Se on the S site in BH3S [Pmc2_1] (1 out of 12) was studied in DFT (LDA), where its substitution energy equals 0.81 eV.
the PtNi2Cu3 (010) surface [Cm] (6.5 Å thick) was studied in HSE03 (remark: doubtful: it includes the strain energy of another functional's geometry), where its surface energy equals 1.10 J/m2.
Within SOGGA, the InGa3AsSb3 (11-20) surface [R3m] (10.8 Å thick) (remark: doubtful: it includes the strain energy of another functional's geometry) is found to have a surface energy of 0.48 J/m2.
the Pd3S2 (10-11) surface [R32] (17.5 Å thick) was studied in r2SCAN+SOC, where its density of states within about 0.2 eV of the Fermi level equals 0.400 states/eV per atom.
Within DFT (r2SCAN), Se substituting for I in CaI2 [R-3m] (1 in 24) (remark: doubtful: differences from other cells or methods may come from unequal k-meshes, smearings or other settings) is found to have a largest spin moment on one atom of 0.651 μB.
the MgScNi (001) surface [Cmcm] (9.4 Å thick) was studied in r2SCAN+rVV10, where its surface energy equals 1.54 J/m2.
Within DFT-PBEsol, Pd4Au7 [P-1] is found to have an energy of formation of -0.09 eV/atom.
Within DFT (r2SCAN), La3Co2Si2N3 [I4/mmm] is found to have a density of states within about 0.2 eV of the Fermi level of 0.371 states/eV per atom.